Simulation summary

## rutile tin(IV) oxide (space group P42/mnm), sulfur incorporated on the oxygen sublattice, spin state with total moment 1 μB for defect charge +1 and 0 μB for defect charge 0
DD-r2SCAN results
remark: one charge is never the lowest (negative U)
mass-weighted lattice relaxation ΔQ between the +1 and 0 charge states: 2.90 amu^½ Å
maximum atomic displacement between charge states +1 and 0: 0.30 Å

## A-type lanthanum sesquioxide, tin incorporated on the lanthanum sublattice, spin-polarized, total moment 0 μB at charge state +1 and 1 μB at charge state 0, not the lowest-energy structure but a metastable one at charge state 0
HSE06 hybrid DFT results
remark: one charge is never the lowest (negative U)
mass-weighted lattice relaxation ΔQ between the +1 and 0 charge states: 7.68 amu^½ Å
maximum atomic displacement between charge states +1 and 0: 0.72 Å

## elemental silicon, substitutional carbon atom complexed with interstitial iron, spin-polarized, total moment 3 μB at charge state +1 and 2 μB at charge state 0, not the lowest-energy structure but a metastable one at charge state +1
HISS results
remark: the pair isn't bound at some charges
mass-weighted lattice relaxation ΔQ between the +1 and 0 charge states: 1.17 amu^½ Å
maximum atomic displacement between charge states +1 and 0: 0.11 Å

## gallium mononitride, phosphorus incorporated on the nitrogen sublattice complexed with a nitrogen vacancy, spin state with total moment 0 μB for defect charge +3 and 1 μB for defect charge +2
r2SCAN meta-GGA results
remark: one charge is never the lowest (negative U); one charge would lose its carrier to a band
mass-weighted lattice relaxation ΔQ between the +3 and +2 charge states: 4.06 amu^½ Å
maximum atomic displacement between charge states +3 and +2: 0.28 Å